[DFT (PBEsol)] MnSnO3 in R3c (remark: not the ground state; doubtful): DOS within ~0.4 eV of EF = 0.102 states/eV per atom, spin polarisation of the electronic states near the Fermi level = 71.54 %
[DFT-LDA] ZrHfSi₂ in Pmmm, No. 47: E_f = -0.6 eV atom⁻¹